{"formula": "Ag₃BiInNi", "sg": "P3m1, trigonal", "xc": "vdW-DF2", "density of states within about 0.2 eV of the Fermi level [states/eV per atom]": 0.416}